When one additional C atom incorporated in an amorphous Ta₄N matrix (one supercell, lowest-energy site, neighbors Ta 2.12, Ta 2.14, Ta 2.31, Ta 2.32, Ta 2.32, Ta 2.52 Å, no zero-point energy) is calculated with r²SCAN (remark: not checked against measurements; a learned potential made the glass), the Es at the most stable site per atom (diamond reference) is -1.70 eV.

When the reaction N-H* + VOCl3 → N-VOCl2* + HCl (first ligand exchange) on β-Si3N4(0001) with 6.0 NH2 and 6.0 NH per nm² (1.50 nm² cell) is calculated with HSE06-D3(BJ)//r2SCAN+rVV10 with a ωB97M-V cluster correction (remark: r2SCAN+rVV10 missed its lab check on barriers), the activation barrier from the adsorbed state is 0.59 eV, the transition-state energy relative to the separated reactants is -0.52 eV, the barrier for the back reaction of the adsorbed products is 0.46 eV and the ΔE‡_overall, largest rise from any state to a subsequent one, desorption step included is 0.59 eV.

We ran r2SCAN+rVV10 on S replacing O near the interface of amorphous HfO₂ on a single MoS₂ layer (z = 1.4 Å into a-HfO₂ (z = 0 at interface 2), bonding neighbors: 3 Hf) (remark: one site in one model; the glass itself may hold the carrier; includes a wider rearrangement of the stack; its depth differs with its charge; the same calculation in HSE06 missed its lab check) and found that its CTL (+4/+2) referenced to the VBM of single-layer MoS₂ is 0.36 eV.

We ran r2SCAN+rVV10 on a free-standing (101) film of 6 cation layers cut from anatase (I41/amd) TiO2 (2×1 cell, bare, doped with 1 Ce for Ti per 39 Å² cell, dopants in the middle layers) (remark: not checked against measurements; the k-mesh can miss a band edge) and found that its IE (higher-E_vac face) is 7.69 eV, its ionisation energy I measured to the lower of the slab's two vacuum levels is 7.65 eV, its EEA on the high-vacuum-level side of the film is 5.05 eV, its electron affinity Eea of the termination with the lower vacuum energy is 5.01 eV and its calculated Eg (counting any surface states) is 2.64 eV.

When atomic site-swapping disorder in AlNi₃ (Pm3̄m) (chemical long-range order 0.00 (1 ordered, 0 random), started with aligned moments, static atoms, averaged over all directions) is calculated with LDA + Kubo-Greenwood on PBEsol geometries (remark: not checked against measurements; any ferromagnetism of this host is weak, and may not be real), the residual resistivity ρ_↑ of the spin channel parallel to the initial magnetic moments is 98 uOhm cm and the residual resistivity ρ_↓ of the spin channel antiparallel to the initial magnetic moments is 100 uOhm cm.

When an O atom (bonded to 1 In and 2 Ga; 2.54 Å from the defect) at an O vacancy (charge 0; the missing O was bonded to 1 In, 1 Ga and 1 Zn; nearest metals Zn at 2.1 Å, In at 2.3 Å, Ga at 2.5 Å, Ga at 2.6 Å and Zn at 3.2 Å) in amorphous indium gallium zinc oxide with an atomic ratio of In:Ga:Zn = 3:2:1 is calculated with LAK on r2SCAN geometries (remark: such values missed their lab check; a learned potential made the glass), the NQCC C_Q for ¹⁷O is 3.34 MHz.

We ran r2SCAN with HSE06 band edges on an iridium atom occupying a titanium lattice site in cubic perovskite TiSrO₃ (remark: a charge may not be stable; such peaks were too low in GaN) and found that its peak photon energy emitted if electron capture by the +2 charge state is radiative is 1.04 eV.

When a Cl atom (bonded to Si of the surface) of reacted BCl3 (split into BCl2 (on C and Si) and Cl (on Si)) on bare 4H-SiC(112̄0) (coverage 0.93 × 10¹⁴ cm⁻²) is calculated with PBEsol ΔSCF on r2SCAN+rVV10 geometries (remark: its lab check passed, but had no case like this; other products may be lower), the EB(Cl 2p3/2) (adsorbate-free surface E_vac = 0, calibrated to one experimental line) is 204.21 eV.

We ran PBEsol ΔSCF on r2SCAN+rVV10 geometries on a surface As atom (bonded to 3 Ga, and to B of the adsorbate; 0.3 Å below the adsorbate-free surface's top heavy atom) beside intact adsorbed BCl3 on bare (110) face of GaAs (coverage 0.74 × 10¹⁴ cm⁻²) (remark: its lab check passed, but had no case like this) and found that its As 3d5/2 core-level shift with respect to the substrate line is 0.43 eV.

When the gas-phase protolysis SnCl3F + HF → SnCl2F2 + HCl is calculated with r2SCAN-D4//ωB97X-D3(BJ), the ΔH of reaction at 298 K is 27.6 kJ/mol.

When the Cu_Ir-N_i pair in Ir (Fm3̄m) (pair at 1.83 Å in a cell of 108 lattice sites, no bridging host atoms, 3 Ir in the first shell of N) is calculated with RPBE on rescaled r2SCAN geometries (remark: not checked against measurements), the Eb (positive if bound) is 0.179 eV.

When the reaction Hf(CH3CN)2* + 4 F* → Hf vacancy + HfF4(CH3CN)2(g) at a top Hf atom (originally bonded to 6 F; already out on the surface, 6.3 Å from its lattice site) on fluorine-terminated m-HfO₂(1̄11) with a F surface density of 18.3 nm⁻² (restructured surface, 1.31 nm² supercell) is calculated with r2SCAN+rVV10 (remark: not checked against measurements; the surface has many rebuilt forms, and lower ones may exist; the surface is metastable, as it has a lower form), the energy required for desorption of the etch product is 4.18 eV.

We ran LDA on halite-structure MgO with 2 Zr and 2 vacancies on the Mg sublattice per 16 formula units (lowest-energy arrangement found, stress-free, space group C2/m, pseudocubic axes with a ≤ b ≤ c, single domain at 0 K, clamped strain) (remark: the same calculation in r2SCAN+rVV10 missed its lab check; r2SCAN+rVV10 misses the rise in permittivity seen in real (Be,Mg)O films) and found that its min. principal dielectric constant (static) is 10.0, its second-largest eigenvalue of the total (electronic + ionic) dielectric tensor is 13.3 and its highest principal value of the static permittivity tensor is 14.7.

When the second intermediate in the aqueous cleavage of the Si-N bond of Si(NHSiH3)2(NH2)-NHSiH3 (a cluster model of silicon nitride) by HF2⁻ with NH4⁺ (3 further explicit waters, etchant at 1 mol/L, its parts already together, associative path; at this point: adduct) is calculated with B3LYP-D4/C-PCM, the Si–N distance to the leaving group is 1.846 Å, the d(Si–F) of the new bond is 1.735 Å and the angle θ between the newly formed bond and the bond to the leaving group (LG) is 88 degrees.

When an iridium atom occupying a gallium lattice site in monoclinic Ga₂O₃ (charge +1, spin 1/2, on the Ga site with 6 O at a mean 2.00 Å, about Cs symmetry, nucleus: Ga with 4 O at 1.82 to 1.91 Å, 3.36 Å from the atom with the most spin) is calculated with PBEsol on HSE06 geometries (remark: the isotropic part lacks core polarization), the isotropic hf interaction constant a of ⁶⁹Ga is 40.4 MHz and the dipolar hyperfine coupling T(⁶⁹Ga) (A∥ = A_iso + 2T) is 3.43 MHz.

When an H atom (neighbours In at 1.86 Å (which has 4 O), In at 2.14 Å (5 O); nearest O at 2.56 and 2.70 Å) at an O vacancy with one H 2.6 Å away (charge 0; as H on metal; the missing O was bonded to 2 In and 1 Ga; the metals nearest to the vacant site are Ga at 1.9 Å, In at 2.3 Å, In at 2.3 Å, Ga at 3.0 Å and In at 3.4 Å) in a-In-Ga-O (cation ratio In:Ga = 3:1) is calculated with r²SCAN (remark: a learned potential made the glass; this form is never the stable one in HSE06), the Ns↑ − Ns↓ in the atom's PAW sphere is 0.024 electrons.

When the reaction GeH2* → GeH* + H* (decomposition of an adsorbed fragment; the group's H moves to a surface Si atom that is two bonds from its site) bridging the two atoms of one dimer (Si and Si) on otherwise clean Si0.5Ge0.5(001)-2×1, strained to the lattice of Si (−2.0%) (2.36 nm² cell) is calculated with rev-vdW-DF2//r2SCAN+rVV10 (remark: r2SCAN+rVV10 missed its lab check on barriers; one random arrangement of the alloy; the path was followed in a higher electronic state), the ΔE‡_rev is 0.99 eV.

When an O atom (of a hydroxyl; neighbours Zn at 1.99 Å (which has 4 O), Ga at 2.05 Å (6 O), Zn at 2.08 Å (5 O); H at 0.969 Å; 0.97 Å from the defect) at interstitial H (charge +1; as a hydroxyl; nearest metals Zn at 2.3 Å, Ga at 2.5 Å, Zn at 2.5 Å, In at 2.7 Å and Ga at 2.9 Å) in amorphous indium gallium zinc oxide with an atomic ratio of In:Ga:Zn = 2:1:2 (1 eV broadening, energies calibrated against the measured ZnO peak) is calculated with r2SCAN with a full core hole (remark: such values missed their lab check; a learned potential made the glass), the photon energy at which the O K-edge absorption cross section first reaches 0.25 Mb is 533.64 eV, the O K-edge XAS intensity-weighted average energy (IWAE, 528–548 eV) is 539.68 eV, the X-ray absorption peak energy Ep (O K edge, 1st of 4 peaks) is 535.7 eV, the O K-edge XAS peak position (peak 2 of 4) is 540.2 eV, the energy of the 3rd of 4 absorption maxima at the oxygen K edge is 542.5 eV and the O K-edge XANES peak energy (peak 4 of 4) is 546.6 eV.

When an added O atom (bonded to 1 Hf at 2.04 Å and 3 Ti at 2.13 to 2.15 Å; 1.2 Å outside the electrode's outer plane that the polarization points towards) at interstitial O (1.2 Å outside the electrode's outer plane that the polarization points towards) in a stack of orthorhombic Hf0.5Zr0.5O2 between TiN(111) electrodes with 5.6 more O per nm² is calculated with PBEsol ΔSCF on r2SCAN geometries (remark: atoms' shifts narrowly missed their lab check; one small model of the interface; the oxide has a head-to-head domain wall; includes a wider rearrangement of the stack; atoms move off their sites; the oxide's binding energies are probably too high), the O 1s CEBE (zero at EF, scale calibrated to one measured line) is 531.42 eV.

We ran PBEsol on HSE06 geometries on the vacancy-manganese pair (Va_N–Mn_Ga) in α-GaN (charge -1, spin 2, about C1 symmetry, nucleus: Ga with 3 N at 1.97 to 2.02 Å, 2.76 Å from the atom with the most spin) (remark: may be spin-contaminated) and found that its ⁶⁹Ga quadrupolar coupling constant CQ is 12.3 MHz and its Voronoi atomic spin population ρ is -0.113 electrons.

When a single Si atom adsorbed on the (110) surface (Mo/Si termination) of C11b-structured MoSi₂ (unreconstructed) is calculated with r²SCAN (remark: not checked against measurements; this ideal face wouldn't be stable in equilibrium; may not be converged with the cell's size), the 300 °C effective formation energy referred to the bulk crystal at stoichiometry is -0.38 eV.

When a C atom (bonded to H and 2 C, and to Ru of the surface; one of 3 alike) of intact adsorbed ZrCp(NMe2)3 on clean Ru(0001) (coverage 0.99 × 10¹⁴ cm⁻²) is calculated with PBEsol ΔSCF on r2SCAN+rVV10 geometries (remark: its lab check passed, but had no case like this; partly dissociated, with a bond stretched by over 18%), the BE(C 1s) relative to the Fermi edge with single-line experimental calibration is 284.32 eV.

When the sodium-nitrogen pair (Na_Mg–N_O) in rock-salt MgO (lowest-energy structure taken separately for each charge) is calculated with DD-r2SCAN (remark: the supercell may bias an open shell's anisotropy; not checked against measurements), the lowest eigenvalue of the elastic dipole tensor in charge state -1, with the Fermi level at the VBM (positive for lattice expansion) is 8.9 eV, the P2 (principal elastic dipole components ordered P1 ≤ P2 ≤ P3, positive = expansive), q = -1, EF = E_VBM is 9.6 eV and the highest principal component of the elastic dipole tensor, P_max (charge state -1, Fermi level at the valence band maximum, positive for expansion of the host) is 9.6 eV.

When a Zn atom (bonded to 4 O at 1.92 to 2.00 Å) in a-Ga-Zn-O (cation ratio Ga:Zn = 5:1) (pristine structure from quench run 5) is calculated with LAK on r2SCAN geometries (remark: such values missed their lab check; a learned potential made the glass; the sign means little, as η is near 1), the zinc-67 quadrupolar coupling C_Q is -13.0 MHz.